With r²SCAN+rVV10, we obtain for the C54 TiSi2(001) / one sheet of graphene / C54 TiSi2(001) junction (listed from the bottom up, matched at 1:4:1 surface cells, strained by up to 1.8%, each crystal's close-packed rows turned from the last one's by 29° then 29°, with a the shortest axis and c the longest, taking the sheet's zigzag rows) (remark: an idealized interface) a net areal charge density σ_Bader of the lower TiSi2 of 1.0 e/nm², a net Bader charge per area of the graphene of -2.1 e/nm² and a net Bader charge per area σ_Bader of the upper TiSi2 of 1.0 e/nm².